First-principles data

Formula; Case; Method; Remark; Result
Cu at the Ir Σ3 (112)[11̄0] symmetric tilt GB (fcc); most stable site, solute coverage of 1 atom per 0.72 nm²; r2SCAN; -; "distance between the copper solute and its closest iridium neighbor 2.67 Å; net atomic charge of the Cu solute (Bader) 0.39 e; Voronoi volume of the Cu solute 14.1 Å^3"
Cu at the Ir/TaN coincidence phase boundary, (111) plane of Ir against the Ta-terminated (0001) plane of WC-type TaN; most favorable segregation site, 1 solute per 1.02 nm², supercell with 16:13 surface cells, rotation angle 13.9°, in-plane strains in TaN of 2.7% and 2.7%; r2SCAN; an idealized interface, with no sites tried inside the TaN; "distance between the copper solute and its closest iridium neighbor 2.66 Å; net atomic charge of the Cu solute (Bader) 0.38 e; magnetic moment of the Cu solute (Hirshfeld) 0.00 μ_B; Voronoi volume of the Cu solute 14.5 Å^3"